DFT results

Mg8IrCu2 (C2/m, monoclinic)
functional: DFT (r2SCAN)
PDOS(E_F) of iridium 5d orbitals per eV per atom of Ir: 0.44
PDOS(E_F) of copper 3d orbitals per eV per atom of Cu: 0.042

Hg2Tl7 (P-3m1, trigonal)
functional: DFT (r2SCAN)
PDOS(E_F) of mercury 5d orbitals per eV per atom of Hg: 0.014
PDOS(E_F) of thallium 6s orbitals per eV per atom of Tl: 0.072
PDOS(E_F) of thallium 6p orbitals per eV per atom of Tl: 0.38